Task: estimate the LDA result for Li2Nb2Se3S (P3m1, No. 156).
Answer: elastic constant C13 42.15 GPa, elastic constant C33 120.3 GPa, elastic constant C44 52.31 GPa, Poisson's ratio (Hill average) 0.216, longitudinal speed of sound in a polycrystal 5.182 km/s and transverse speed of sound in a polycrystal 3.119 km/s

Task: estimate the r2SCAN result for SmIr2Sn2 (I4/mmm, No. 139).
Answer: elastic constant C13 76.22 GPa, elastic constant C33 170.2 GPa, elastic constant C44 47.39 GPa, largest spin moment on one atom 5.663 μB, Poisson's ratio (Hill average) 0.298 and longitudinal speed of sound in a polycrystal 3.906 km/s

Q: What does HSE03 give for NaCuS (P6_3/mmc, No. 194)?
A: The elastic constant C13 is 17.47 GPa, the elastic constant C33 is 47.61 GPa, the elastic constant C44 is 16.24 GPa, the Poisson's ratio (Hill average) is 0.272, the longitudinal speed of sound in a polycrystal is 4.755 km/s and the transverse speed of sound in a polycrystal is 2.659 km/s.

Task: estimate the PBEsol result for TiNi2Si2 (P4/mbm).
Answer: elastic constant C13 102.9 GPa, elastic constant C33 327.9 GPa, elastic constant C44 46.06 GPa, largest spin moment on one atom 0.083 μB, Poisson's ratio (Hill average) 0.328 and longitudinal speed of sound in a polycrystal 6.800 km/s

Task: estimate the PBEsol result for BaMg8As6 (R-3).
Answer: elastic constant C13 26.37 GPa, elastic constant C33 84.54 GPa, elastic constant C44 26.49 GPa, Poisson's ratio (Hill average) 0.280, longitudinal speed of sound in a polycrystal 4.735 km/s and transverse speed of sound in a polycrystal 2.617 km/s

Task: estimate the PBEsol result for VZn2Al (P4/mmm, No. 123).
Answer: elastic constant C13 85.46 GPa, elastic constant C33 227.3 GPa, elastic constant C44 102.8 GPa, Poisson's ratio (Hill average) 0.229, longitudinal speed of sound in a polycrystal 6.267 km/s and transverse speed of sound in a polycrystal 3.714 km/s

Q: What does PBEsol give for CsLuO2 (R-3m, No. 166)?
A: The elastic constant C13 is 35.41 GPa, the elastic constant C33 is 174.9 GPa, the elastic constant C44 is 30.56 GPa, the Poisson's ratio (Hill average) is 0.261, the longitudinal speed of sound in a polycrystal is 4.448 km/s and the transverse speed of sound in a polycrystal is 2.529 km/s.

Q: What does PBEsol give for MoFeIr2 (I-4m2)?
A: The elastic constant C13 is 239.2 GPa, the elastic constant C33 is 556.3 GPa, the elastic constant C44 is 227.9 GPa, the Poisson's ratio (Hill average) is 0.269, the longitudinal speed of sound in a polycrystal is 5.961 km/s and the transverse speed of sound in a polycrystal is 3.351 km/s.

Task: estimate the PBEsol result for CuAl3As2Te2 (P-4m2, No. 115).
Answer: elastic constant C13 50.72 GPa, elastic constant C33 91.55 GPa, elastic constant C44 39.88 GPa, Poisson's ratio (Hill average) 0.294, longitudinal speed of sound in a polycrystal 4.805 km/s and transverse speed of sound in a polycrystal 2.598 km/s

Task: estimate the HSE06 result for BeMg4SSe4 (R3m, No. 160).
Answer: elastic constant C13 35.37 GPa, elastic constant C33 106.4 GPa, elastic constant C44 16.04 GPa, Poisson's ratio (Hill average) 0.338, longitudinal speed of sound in a polycrystal 5.044 km/s and transverse speed of sound in a polycrystal 2.493 km/s

Q: What does SG4 give for Pd2PtAl (P4/mmm, No. 123)?
A: The elastic constant C13 is 192.3 GPa, the elastic constant C33 is 251.2 GPa, the elastic constant C44 is 106.9 GPa, the Poisson's ratio (Hill average) is 0.353, the longitudinal speed of sound in a polycrystal is 4.884 km/s and the transverse speed of sound in a polycrystal is 2.330 km/s.

Q: What does HSE06 give for Ti2TaRh (P4/mmm, No. 123)?
A: The elastic constant C13 is 141.3 GPa, the elastic constant C33 is 241.9 GPa, the elastic constant C44 is 107.8 GPa and the Poisson's ratio (Hill average) is 0.299.

Q: What does PBEsol give for Y2GaAl (P4/mmm)?
A: The elastic constant C13 is 61.02 GPa, the elastic constant C33 is 88.56 GPa, the elastic constant C44 is 62.76 GPa, the Drude plasma energy (mean over directions) is 3.892 eV, the Drude plasma energy (in the basal plane) is 3.917 eV and the Drude plasma energy (along c) is 3.842 eV.

Task: estimate the PBEsol result for MgSi2 (R-3m).
Answer: elastic constant C13 32.70 GPa, elastic constant C33 106.9 GPa, elastic constant C44 27.70 GPa, Poisson's ratio (Hill average) 0.262, longitudinal speed of sound in a polycrystal 7.099 km/s and transverse speed of sound in a polycrystal 4.032 km/s

Task: estimate the PBEsol result for SnGe3Se8 (P-4, No. 81).
Answer: elastic constant C13 19.47 GPa, elastic constant C33 33.70 GPa, elastic constant C44 17.98 GPa, Poisson's ratio (Hill average) 0.252, longitudinal speed of sound in a polycrystal 2.492 km/s and transverse speed of sound in a polycrystal 1.435 km/s

Q: What does PBEsol give for In2Te5 (I4/m)?
A: The elastic constant C13 is 8.36 GPa, the elastic constant C33 is 54.12 GPa, the elastic constant C44 is 12.07 GPa, the Poisson's ratio (Hill average) is 0.196, the longitudinal speed of sound in a polycrystal is 2.550 km/s and the transverse speed of sound in a polycrystal is 1.568 km/s.

Task: estimate the optB88-vdW result for CaAgSeCl (R-3m, No. 166) (remark: doubtful: it relaxed to a cell whose proportions differ from the given one's by over 8%).
Answer: elastic constant C13 39.14 GPa, elastic constant C33 38.92 GPa, elastic constant C44 29.02 GPa and Poisson's ratio (Hill average) 0.332

Task: estimate the PBEsol result for CdAlAsS (R3m, No. 160).
Answer: elastic constant C13 41.74 GPa, elastic constant C33 124.1 GPa, elastic constant C44 23.90 GPa, Poisson's ratio (Hill average) 0.316, longitudinal speed of sound in a polycrystal 4.898 km/s and transverse speed of sound in a polycrystal 2.541 km/s

Q: What does HSE06 give for TiIrRhIn (I-4m2, No. 119)?
A: The elastic constant C13 is 171.8 GPa, the elastic constant C33 is 335.2 GPa, the elastic constant C44 is 111.9 GPa, the Poisson's ratio (Hill average) is 0.299, the longitudinal speed of sound in a polycrystal is 5.368 km/s and the transverse speed of sound in a polycrystal is 2.875 km/s.

Q: What does PBEsol give for NiPtSn2 (P-3m1)?
A: The elastic constant C13 is 95.99 GPa, the elastic constant C33 is 252.8 GPa, the elastic constant C44 is 77.92 GPa, the Poisson's ratio (Hill average) is 0.331, the longitudinal speed of sound in a polycrystal is 4.300 km/s and the transverse speed of sound in a polycrystal is 2.161 km/s.

Task: estimate the PBEsol result for Na2CdSnCl6 (R3, No. 146).
Answer: elastic constant C13 23.27 GPa, elastic constant C33 37.97 GPa, elastic constant C44 11.78 GPa, Poisson's ratio (Hill average) 0.352, longitudinal speed of sound in a polycrystal 3.616 km/s and transverse speed of sound in a polycrystal 1.726 km/s

Task: estimate the PBEsol result for GaAl4P5 (I-4m2, No. 119).
Answer: elastic constant C13 65.15 GPa, elastic constant C33 128.7 GPa, elastic constant C44 60.56 GPa, Poisson's ratio (Hill average) 0.270, Vickers hardness (empirical estimate) 7.098 GPa and longitudinal speed of sound in a polycrystal 7.426 km/s

Q: What does vdW-DF3-opt1 give for LaIrH6 (R-3m, No. 166)?
A: The elastic constant C13 is 42.92 GPa, the elastic constant C33 is 118.6 GPa, the elastic constant C44 is 42.76 GPa, the Poisson's ratio (Hill average) is 0.239, the longitudinal speed of sound in a polycrystal is 4.270 km/s and the transverse speed of sound in a polycrystal is 2.502 km/s.

Task: estimate the HSE06 result for Y2TiNbGe2 (P-4m2).
Answer: elastic constant C13 55.11 GPa, elastic constant C33 172.7 GPa, elastic constant C44 67.33 GPa, largest spin moment on one atom 0.157 μB, Poisson's ratio (Hill average) 0.246 and longitudinal speed of sound in a polycrystal 5.504 km/s

Task: estimate the PBEsol result for BaMg2Sb2O8 (R-3, No. 148).
Answer: elastic constant C13 29.42 GPa, elastic constant C33 36.63 GPa, elastic constant C44 34.67 GPa, Poisson's ratio (Hill average) 0.235, longitudinal speed of sound in a polycrystal 4.269 km/s and transverse speed of sound in a polycrystal 2.514 km/s

Task: estimate the PBEsol result for SrCaS2O8 (R-3, No. 148).
Answer: elastic constant C13 39.91 GPa, elastic constant C33 68.23 GPa, elastic constant C44 37.45 GPa, Poisson's ratio (Hill average) 0.297, longitudinal speed of sound in a polycrystal 5.132 km/s and transverse speed of sound in a polycrystal 2.755 km/s

Q: What does PBEsol give for PdFeOTe (P4/nmm)?
A: The elastic constant C13 is 29.97 GPa, the elastic constant C33 is 157.9 GPa, the elastic constant C44 is 10.55 GPa, the largest spin moment on one atom is 2.724 μB and the Poisson's ratio (Hill average) is 0.361.

Q: What does PBEsol give for MgGa2SnN4 (I-42m, No. 121)?
A: The elastic constant C13 is 127.4 GPa, the elastic constant C33 is 222.7 GPa, the elastic constant C44 is 113.6 GPa, the Poisson's ratio (Hill average) is 0.286, the longitudinal speed of sound in a polycrystal is 6.822 km/s and the transverse speed of sound in a polycrystal is 3.732 km/s.

Q: What does N12 give for LaYCdZn (P4mm, No. 99)?
A: The elastic constant C13 is 46.28 GPa, the elastic constant C33 is 69.76 GPa, the elastic constant C44 is 33.29 GPa, the Poisson's ratio (Hill average) is 0.315, the longitudinal speed of sound in a polycrystal is 3.550 km/s and the transverse speed of sound in a polycrystal is 1.845 km/s.

Q: What does PBEsol give for vanadium aluminium carbide (R-3m, No. 166)?
A: The elastic constant C13 is 96.40 GPa, the elastic constant C33 is 329.1 GPa, the elastic constant C44 is 34.11 GPa, the Drude plasma energy (mean over directions) is 3.807 eV, the Drude plasma energy (in the basal plane) is 3.800 eV and the resistivity times mean free path, ρλ (mean over directions) is 10.86 10⁻¹⁶ Ω m².

Q: What does PBEsol give for ScAg2Sb (P4/mmm, No. 123)?
A: The elastic constant C13 is 65.76 GPa, the elastic constant C33 is 111.3 GPa, the elastic constant C44 is 35.88 GPa, the Drude plasma energy (mean over directions) is 4.224 eV, the Drude plasma energy (in the basal plane) is 4.718 eV and the Drude plasma energy (along c) is 2.998 eV.

Q: What does HSE06 give for PtPd2Li (P4/mmm, No. 123)?
A: The elastic constant C13 is 141.7 GPa, the elastic constant C33 is 196.3 GPa, the elastic constant C44 is 85.77 GPa, the Poisson's ratio (Hill average) is 0.348, the longitudinal speed of sound in a polycrystal is 4.173 km/s and the transverse speed of sound in a polycrystal is 2.013 km/s.